Calculated properties

Task: estimate the DD-RSH-CAM with spin-orbit coupling result for Rb2Pb2Se3 (C2/c).
Answer: calculated electronic band gap 1.35 eV

Q: What does DFT (r2SCAN) give for Sr$_7$Al$_{16}$GeSi$_{16}$O$_{64}$ (P-3) (spin polarisation off)?
A: The calculated electronic band gap is 5.03 eV.

Task: estimate the an optimally tuned hybrid with spin-orbit coupling result for Rb2Be2Si2O7 (Pnn2).
Answer: calculated electronic band gap 8.39 eV

Task: estimate the evGW0 result for LiBeN (P2$_1$/c).
Answer: calculated electronic band gap 4.89 eV